Calculated properties

rutile SnO2 in P4_2/mnm, no. 136, substitutional Al on the Sn site next to substitutional In on the Sn site, charge -1, spin 1/2, about Cs symmetry by r2SCAN on HSE06 geometries => total net spin on aluminum atoms -0.01 electrons, total net spin on indium atoms -0.01 electrons, total net spin on oxygen atoms 1.03 electrons, total net spin on tin atoms -0.01 electrons